First-principles data

PtTi$_3$S$_8$ (space group R$\bar{3}$m, #166) by PET-OMat-S+D3(BJ) (machine-learned potential) → elastic constant C44 0.97 GPa, Poisson's ratio (Hill average) 0.340
ScS$_4$ (space group P4/mcc, #124) by MACE-MPA-0 (machine-learned potential) → elastic constant C44 9.99 GPa, Poisson's ratio (Hill average) 0.306, longitudinal speed of sound in a polycrystal 4.930 km/s, transverse speed of sound in a polycrystal 2.606 km/s, elastic Debye temperature 312.8 K
TiBa$_2$O$_3$F$_2$ (space group P4/nmm, #129) by SevenNet-l3i5 (machine-learned potential) → elastic constant C44 28.95 GPa, Poisson's ratio (Hill average) 0.320, longitudinal speed of sound in a polycrystal 4.920 km/s, transverse speed of sound in a polycrystal 2.531 km/s, elastic Debye temperature 333.1 K
NaCl-type CeS by WC → elastic constant C44 25.44 GPa, Poisson's ratio (Hill average) 0.277, longitudinal speed of sound in a polycrystal 5.064 km/s, transverse speed of sound in a polycrystal 2.812 km/s, elastic Debye temperature 331.9 K
MnTiCl6 (space group R-3) by PBEsol → elastic constant C44 27.02 GPa, largest spin moment on one atom 4.269 μB, Poisson's ratio (Hill average) 0.177, longitudinal speed of sound in a polycrystal 4.356 km/s, transverse speed of sound in a polycrystal 2.727 km/s, elastic Debye temperature 320.9 K
ZnLiPtPd (space group I4/mmm, #139), at the lattice parameters of PdPtAuZn by PET-OMAD-S (machine-learned potential) → elastic constant C44 45.63 GPa, Poisson's ratio (Hill average) 0.274, longitudinal speed of sound in a polycrystal 3.201 km/s, transverse speed of sound in a polycrystal 1.785 km/s, elastic Debye temperature 241.0 K
YTiZrIr2 (space group I-4m2) by PET-OMAD-S (machine-learned potential) → elastic constant C44 21.45 GPa, Poisson's ratio (Hill average) 0.401, longitudinal speed of sound in a polycrystal 4.210 km/s, transverse speed of sound in a polycrystal 1.710 km/s, elastic Debye temperature 211.7 K
CoRuW (space group P6$_3$/mmc, #194) by PET-OMat-S (machine-learned potential) → elastic constant C44 111.8 GPa, Poisson's ratio (Hill average) 0.284, longitudinal speed of sound in a polycrystal 5.781 km/s, transverse speed of sound in a polycrystal 3.174 km/s, elastic Debye temperature 444.2 K
4H-Ge by optB88-vdW → elastic constant C44 35.33 GPa, Poisson's ratio (Hill average) 0.203, Vickers hardness (empirical estimate) 6.165 GPa, longitudinal speed of sound in a polycrystal 4.696 km/s, transverse speed of sound in a polycrystal 2.868 km/s, elastic Debye temperature 325.5 K; vs measured: Ge (Fd-3m): longitudinal speed of sound = 5.32 km/s; Ge (cubic, Fd-3m): Poisson's ratio = 0.278, transverse speed of sound = 3.207 km/s (0 K); Ge (diamond structure, Fd-3m): Debye temperature = 370 K (approximate value); Ge (diamond, Fd-3m): Knoop hardness = 800 kgf/mm² (298 K)
ordered Cd$_{0.25}$Zn$_{0.75}$Te (space group P$\bar{4}$m2, #115) by MACE-MPA-0 (machine-learned potential) → elastic constant C44 24.22 GPa, Poisson's ratio (Hill average) 0.320, longitudinal speed of sound in a polycrystal 3.499 km/s, transverse speed of sound in a polycrystal 1.802 km/s, elastic Debye temperature 190.2 K
Ga$_2$Ni$_4$TaSc (space group P$\bar{6}$m2, #187) by MACE-MPA-0 (machine-learned potential) → elastic constant C44 59.42 GPa, Poisson's ratio (Hill average) 0.305, longitudinal speed of sound in a polycrystal 5.245 km/s, transverse speed of sound in a polycrystal 2.779 km/s, elastic Debye temperature 382.8 K
Ni$_5$Pt$_2$Co (space group I4/mmm, #139) by PET-OMat-S (machine-learned potential) → elastic constant C44 121.3 GPa, Poisson's ratio (Hill average) 0.313, longitudinal speed of sound in a polycrystal 5.077 km/s, transverse speed of sound in a polycrystal 2.649 km/s, elastic Debye temperature 383.9 K